PET-MAD-S 1.6 (machine-learned potential) run on Ta2MoHg (space group Fm-3m) finished: minimum optical phonon frequency ω_min at the Γ point (imaginary modes negative) = 117.1 cm⁻¹
PET-OMat-S (machine-learned potential) run on Hg6S5Te (space group P3m1, No. 156) finished: minimum optical phonon frequency ω_min at the Γ point (imaginary modes negative) = 15.63 cm⁻¹
SCC-DFTB (tight binding) run on 4H-Ag (space group P63/mmc), +1.5% uniaxial strain along [1-100], other dimensions held finished: minimum optical phonon frequency ω_min at the Γ point (imaginary modes negative) = 31.74 cm⁻¹
PET-MAD-S 1.6 (machine-learned potential) run on γ-CuTi-type TiAg, +1.5% strain applied along the [100] axis finished: minimum optical phonon frequency ω_min at the Γ point (imaginary modes negative) = 102.6 cm⁻¹
PET-OMat-S (machine-learned potential) run on TiSnSe4, sheet, +1.5% biaxial strain in its plane finished: minimum optical phonon frequency ω_min at the Γ point (imaginary modes negative) = -85.66 cm⁻¹
PET-OMAD-S (machine-learned potential) run on TiSiC2 (space group P63mc, No. 186) finished: minimum optical phonon frequency ω_min at the Γ point (imaginary modes negative) = 51.31 cm⁻¹
PBE run on AlNbO4 (space group Cmmm), +3% uniaxial strain along [001] finished: minimum optical phonon frequency ω_min at the Γ point (imaginary modes negative) = -138.7 cm⁻¹
PBE run on Mg5Zn2O7 (space group I4/mmm, No. 139) finished: minimum optical phonon frequency ω_min at the Γ point (imaginary modes negative) = 88.30 cm⁻¹
r2SCAN run on cinnabar HgTe, -1% (0001) biaxial strain finished: minimum optical phonon frequency ω_min at the Γ point (imaginary modes negative) = 20.53 cm⁻¹
r2SCAN run on C15 TaV2 (space group Fd-3m, No. 227), +3.6% (001) biaxial strain finished: minimum optical phonon frequency ω_min at the Γ point (imaginary modes negative) = 119.6 cm⁻¹
LDA run on antiperovskite Sr3NSb finished: minimum optical phonon frequency ω_min at the Γ point (imaginary modes negative) = 79.99 cm⁻¹
LDA run on GeSi5 (space group Imm2), at 4 GPa finished: minimum optical phonon frequency ω_min at the Γ point (imaginary modes negative) = 112.7 cm⁻¹
SevenNet-0 (machine-learned potential) run on Sr2PdHgO4 (space group P4/mmm, No. 123) finished: minimum optical phonon frequency ω_min at the Γ point (imaginary modes negative) = -94.50 cm⁻¹
Tersoff (force field) run on SiGe5 (space group I-4m2), at 1.5 GPa finished: minimum optical phonon frequency ω_min at the Γ point (imaginary modes negative) = 129.2 cm⁻¹
PBEsol run on LaB6 (space group Pm-3m, No. 221), at 4 GPa finished: minimum optical phonon frequency ω_min at the Γ point (imaginary modes negative) = 194.9 cm⁻¹
PET-OMat-S (machine-learned potential) run on AgAl3 (space group P4/mmm, No. 123) finished: minimum optical phonon frequency ω_min at the Γ point (imaginary modes negative) = 68.55 cm⁻¹
PET-OMat-S (machine-learned potential) run on Na2TaNbO6 (space group R3, No. 146), +0.75% (0001) biaxial strain finished: minimum optical phonon frequency ω_min at the Γ point (imaginary modes negative) = 132.4 cm⁻¹
SevenNet-0 (machine-learned potential) run on NaPd4Sb2 (space group R-3m, No. 166) finished: minimum optical phonon frequency ω_min at the Γ point (imaginary modes negative) = 44.98 cm⁻¹
PET-OMat-S (machine-learned potential) run on HfZr2Nb2N5 (space group Immm) finished: minimum optical phonon frequency ω_min at the Γ point (imaginary modes negative) = -126.2 cm⁻¹
PBE run on IrCo3Si4 (space group R3, No. 146), +2% strain along [0001], no Poisson relaxation finished: minimum optical phonon frequency ω_min at the Γ point (imaginary modes negative) = 120.0 cm⁻¹
rVV10 run on NiCu2Al (space group F-43m, No. 216), at 6 GPa finished: minimum optical phonon frequency ω_min at the Γ point (imaginary modes negative) = 184.0 cm⁻¹
PET-OMAD-S (machine-learned potential) run on La3Sn (space group Pm-3m, No. 221) finished: minimum optical phonon frequency ω_min at the Γ point (imaginary modes negative) = 67.84 cm⁻¹
PBE run on ferroelectric NaNO2, +1% strain applied along the [010] axis finished: minimum optical phonon frequency ω_min at the Γ point (imaginary modes negative) = 122.4 cm⁻¹, orientationally averaged electronic relative permittivity εr,∞ = 2.201, directionally averaged long-wavelength refractive index = 1.484 [measured: unstrained NaNO2 (Imm2): refractive index = 1.344 (single crystal, least principal value, typical value)]
PBE run on InGaN2 (space group P-4m2) finished: minimum optical phonon frequency ω_min at the Γ point (imaginary modes negative) = 144.0 cm⁻¹